DFT results

compound	symmetry	case	method	remark	result
AgCoZr4	P4/mmm	-	PBEsol	-	lowest optical phonon at the zone centre (negative if imaginary) 67.35 cm⁻¹
AlGaO6Y2	P21/c	-	HSE06	-	density 5.830 g/cm³; mean distance to the nearest neighbour 1.983 Å; lattice constant a 5.208 Å; lattice constant b 5.439 Å; lattice constant c 9.088 Å; β of the conventional cell 124.9 °
ClLi	P63/mmc	(10-10) surface, 12.3 Å film	SCAN	-	electron affinity 1.5 eV
Ca8Pd6Sr	R-3	(11-20) surface, 8.6 Å film	rev-vdW-DF2	-	work function 3.0 eV
A15 GeMo3	-	point defect Sb_Ge, 1 in 8	LDA	doubtful: it includes the strain energy of another functional's geometry	substitution energy 1.2 eV
Y2Pt3CuGa4	C222	Sc substituting for Y, 1 in 6	HSE06	-	substitution energy 0.7 eV
Ba3CaSr2	Cmmm	(100) surface, 6.6 Å film	PET-OMAD-S (machine-learned potential)	-	surface energy 0.2 J/m2
HfFe4Al	F-43m	neutral Fe vacancy, 24-atom cell	PBEsol+DMFT	-	largest lasting moment of a d shell in the paramagnet 0.957 μB; largest instantaneous moment of a d shell 1.982 μB